DFT results

[HSE06] cubic In2O3, aluminum-hydrogen pair (Al_{In}–H_{i}), lowest formation energy configuration for each q (remark: not checked against measurements): defect relaxation volume in charge state +1 at EF = E_VBM = -8.0 Å3, relaxation volume in charge state +1 with the Fermi level at the conduction band minimum = -2.1 Å3, min. slope of formation energy vs. (001) biaxial tensile strain across orientational variants of the defect, q = +1, EF = VBM = 64 meV/%, largest (most positive) strain derivative of the formation energy among defect orientations, (001) biaxial tension, charge state +1, Fermi level at the valence band maximum = 118 meV/%, lowest slope of formation energy vs. tensile strain among defect orientations, uniaxial stress along [110], charge +1, Fermi level at the valence band maximum = 14 meV/%, maximum strain derivative of the defect formation energy over orientations, uniaxial tension along [110], charge state +1, Fermi level at the VBM = 52 meV/%
[r2SCAN] wurtzite AlN in P6_3mc, interstitial gold, at the energy minimum of the migration path (remark: a rival form or path lies close; not checked against measurements): defect relaxation volume in charge state -1 at EF = E_VBM = 24.9 Å3, relaxation volume in charge state -1 with the Fermi level at the conduction band minimum = 18.1 Å3
[HSE06] 4H-SiC in P63mc, interstitial N, in its lowest form at each charge (remark: not checked against measurements): relaxation volume ΔV_rel of the 0 charge state = 11.2 Å3, slope of the defect formation energy versus biaxial strain in the (001) plane (tensile positive) for charge state 0 = -330 meV/%, dE_f/dε for uniaxial stress ∥ [100] (ε > 0 in tension, q = 0, min. over orientations) = -186 meV/%, strain derivative of the defect formation energy for uniaxial stress along [100] (tensile strain positive), charge state 0, maximum over defect orientations = -20 meV/%
[r2SCAN] RhAl in Pm-3m, interstitial nitrogen (remark: another form has nearly the same energy): defect relaxation volume (216-site supercell) = 11.4 Å3, separation between the defect atom and its nearest Al neighbour = 1.78 Å, Bader charge of the N defect atom = -1.80 e
[PBEsol] zinc blende SiGe in F-43m, interstitial zinc, ordered alloy, lowest-energy configuration along the migration path (remark: not checked against measurements): relaxation volume ΔV_rel of the 0 charge state = 12.7 Å3
[HSE06] diamond cubic Si in Fd-3m, interstitial carbon, at the energy minimum of the migration path (remark: the same calculation in r2SCAN missed its lab check): relaxation volume ΔV_rel of the 0 charge state = 7.8 Å3
[r2SCAN] fcc Al, substitutional cobalt (remark: the same calculation in PBEsol missed its lab check): relaxation volume = -11.1 Å3, strain derivative of the formation energy under tensile biaxial strain in the (111) plane = 76 meV/%, formation energy change per unit tensile strain under [100] uniaxial stress = 22 meV/%
[HSE06] cubic GaAs, chlorine-on-arsenic substitution, lowest formation energy configuration for each q: relaxation volume ΔV_rel of the 0 charge state = 2.1 Å3, biaxial strain coefficient of the defect formation energy ((001) plane, tensile positive), lowest value over all orientations, charge state 0 = -78 meV/%, (dE_f/dε_∥)_max over orientations, (001) biaxial strain, tension positive, q = 0 = 123 meV/%, dE_f/dε for uniaxial stress ∥ [110] (ε > 0 in tension, q = 0, min. over orientations) = -38 meV/%, strain derivative of the defect formation energy for uniaxial stress along [110] (tensile strain positive), charge state 0, maximum over defect orientations = 118 meV/%